First-principles data

We ran r2SCAN with spin-orbit coupling, by independent particles and with the shift to HSE06's gap, at long wavelengths on As1 Na1 Te2 [P2_1, monoclinic] (gap: HSE06, wavelength: 1550, thickness: 500) and found that its long-wavelength refractive index (IPA + SOC) is 3.52 and its static birefringence Δn (IPA, with SOC) is 0.394.

When Br2 Cl1 Cs1 [Pmc2_1, orthorhombic] (gap: HSE06, wavelength: 589, thickness: 500) is calculated with r2SCAN with spin-orbit coupling, by independent particles and with the shift to HSE06's gap, at long wavelengths, the long-wavelength refractive index (IPA + SOC) is 2.04 and the static birefringence Δn (IPA, with SOC) is 0.711.

When Pb3MgNb2O9 [P-3m1] (gap: HSE06, wavelength: 589, thickness: 500) is calculated with PBE with spin-orbit coupling, by independent particles and with the shift to HSE06's gap, at long wavelengths, the long-wavelength refractive index (IPA + SOC) is 2.58 and the static birefringence Δn (IPA, with SOC) is 0.056.

When F9 Hg6 P1 Te4 [I4/m, tetragonal] (gap: HSE06, wavelength: 589, thickness: 500) is calculated with r2SCAN with spin-orbit coupling, by independent particles and with the shift to HSE06's gap, at long wavelengths, the long-wavelength refractive index (IPA + SOC) is 2.24 and the static birefringence Δn (IPA, with SOC) is 0.011.

When double perovskite Ba2LuSbO6 (gap: HSE06, wavelength: 266, thickness: 500) is calculated with PBE with spin-orbit coupling, by independent particles and with the shift to HSE06's gap, at long wavelengths, the long-wavelength refractive index (IPA + SOC) is 1.99 and the static birefringence Δn (IPA, with SOC) is 0.000.

We ran r2SCAN with spin-orbit coupling, by independent particles and with the shift to HSE06's gap, at long wavelengths on Ag1 Ba1 Te3 Y1 [Cmcm, orthorhombic] (gap: HSE06, wavelength: 589, thickness: 500) and found that its long-wavelength refractive index (IPA + SOC) is 2.81 and its static birefringence Δn (IPA, with SOC) is 0.069.